DFT results

Formula  Symmetry  Method  Remark  Result
PdNiSn  P-62m, hexagonal  MACE-MPA-0 (machine-learned potential)  -  cell volume per atom 16 Å³/atom
LuNi2TaO6  R3  DFT-PBEsol  doubtful  hole effective mass (harmonic mean over directions) 3.561 mₑ